Simulation summary

r2SCAN run on Sc₂Rh₅In [Pbam] finished: electrons per atom (filled shells, In 5p) = 2.3, band centre from the Fermi level (filled shells, In 5p) = -3.03 eV
r2SCAN run on La₂Pt₃CuSb₄ [P4̄m2] finished: electrons per atom (filled shells, La 5d) = 2.2, band centre from the Fermi level (filled shells, La 5d) = -2.77 eV, electrons per atom (filled shells, La 4f) = 0.2, band centre from the Fermi level (filled shells, La 4f) = -1.77 eV, electrons per atom (filled shells, Pt 5d) = 9.1, band centre from the Fermi level (filled shells, Pt 5d) = -3.97 eV